Simulation summary

When ordered Sc0.5Ga0.5YN2 [Cmmm] is calculated with HSE06, the calculated direct gap Eg,dir is 1.679 eV and the hole effective mass (harmonic mean over directions) is 0.379 m0.